Simulation summary

We ran r2SCAN on SrRhGeN (space group #129) and found that its ħω_p is 1.97 eV, its root-mean-square Fermi velocity is 4.64 ×10⁵ m/s, its resistivity–mean free path product (ρλ) is 64.5 ×10⁻¹⁶ Ω m², its ħω_p,min is 1.21 eV, its ħω_p (max) is 2.25 eV and its product of bulk resistivity and mean free path (ρ<sub>0λ</sub>) along the optimal axis is 52.0 ×10⁻¹⁶ Ω m².

We ran r2SCAN+U+rVV10 on NiTcBr<sub>6</sub> (space group #162) and found that its average Bader volume of Ni is 10.8 Å^3, its average Bader volume of Tc is 13.6 Å^3 and its average Bader volume of Br is 33.1 Å^3.

When Zr5Si2Te2 (space group Cmce) is calculated with r2SCAN, the worst-axis resistivity scaling figure of merit ρ<sub>0</sub> × λ is 84.7 ×10⁻¹⁶ Ω m².

When Mg<sub>3</sub>Pd<sub>3</sub>Al (space group #166) is calculated with r2SCAN, the volume-normalised absorption cross-section of a small spherical particle in water over 400–700 nm is 34 μm²/μm³ and the volume-normalised absorption cross-section of a small spherical particle in water over 700–1350 nm is 2.7 μm²/μm³.